DFT results

crystal; space group; case; functional; theoretical min. direct gap [eV]
C10H8Br2F2N2Ni; P-1; at p = 0.5 GPa; rVV10; 1.181
CsAlS2; C2/c; -; PBEsol; 3.483
mercuric fluoride; P42/mnm; -; PBEsol+U; 0.339
C12H8O4S4; C2221; (001) plane strained biaxially by +1.2%; rVV10; 1.554